Calculated properties

Q: What does GGA-PBEsol give for Mn2CoAl (space group No. 216) (+0.5% uniaxial strain along [001]) (remark: doubtful; without LO-TO splitting)?
A: The highest zone-center phonon frequency is 380 cm-1.

Task: estimate the GGA-PBEsol result for Ba3Sb2O8 (space group No. 166) (+2.4% biaxial strain in the (0001) plane, other dimensions held) (remark: without LO-TO splitting).
Answer: highest zone-center phonon frequency 738 cm-1

Task: estimate the r²SCAN result for PdP2O6 (space group Pmna) (+1.5% uniaxial strain along [100]) (remark: without LO-TO splitting).
Answer: highest zone-center phonon frequency 1193 cm-1

Task: estimate the GGA-PBEsol result for AlBN2 (space group No. 115) (at 5 GPa) (remark: without LO-TO splitting).
Answer: highest zone-center phonon frequency 1080 cm-1

Q: What does r²SCAN give for Be3Cd3S5Se (space group P3m1) (remark: without LO-TO splitting)?
A: The highest zone-center phonon frequency is 621 cm-1.

Task: estimate the MACE-MPA-0 (machine-learned potential) result for SrPdP (space group No. 109) (-1.5% uniaxial strain along [100], other dimensions held) (remark: without LO-TO splitting).
Answer: highest zone-center phonon frequency 257 cm-1

Task: estimate the revPBE0+SOC result for KNaCdSnS4 (space group No. 82) (remark: without LO-TO splitting).
Answer: highest zone-center phonon frequency 355 cm-1

Task: estimate the r²SCAN result for Cu2ZnSnSeTe3 (space group No. 8) (remark: without LO-TO splitting).
Answer: highest zone-center phonon frequency 203 cm-1

Q: What does optB88-vdW give for HfSeH2 (space group No. 166) (remark: without LO-TO splitting)?
A: The highest zone-center phonon frequency is 1317 cm-1.

Task: estimate the HISS result for zinc-blende CoN (at 3 GPa) (remark: without LO-TO splitting).
Answer: highest zone-center phonon frequency 704 cm-1

Task: estimate the GGA-PBEsol result for ordered Mg0.5Zn0.5S (space group No. 122) (remark: without LO-TO splitting).
Answer: highest zone-center phonon frequency 352 cm-1

Task: estimate the PET-OMat-S (machine-learned potential) result for HfZrAuZn (space group No. 99) (remark: without LO-TO splitting).
Answer: highest zone-center phonon frequency 167 cm-1

Task: estimate the PET-MAD-S 1.6 (machine-learned potential) result for ordered Cd0.5Zn0.5Al2O4 (space group No. 160) (remark: without LO-TO splitting).
Answer: highest zone-center phonon frequency 836 cm-1

Q: What does MACE-MPA-0 (machine-learned potential) give for KAgZn3O4 (space group Cm) (+1.6% biaxial strain in the (010) plane) (remark: without LO-TO splitting)?
A: The highest zone-center phonon frequency is 509 cm-1.

Q: What does BEEF-vdW give for B5N2P2As (space group No. 119) (at 2.5 GPa) (remark: without LO-TO splitting)?
A: The highest zone-center phonon frequency is 926 cm-1.

Q: What does PET-OMat-S (machine-learned potential) give for La2CdCu (space group P4/mmm) (on the lattice of La2AgCu) (remark: without LO-TO splitting)?
A: The highest zone-center phonon frequency is 114 cm-1.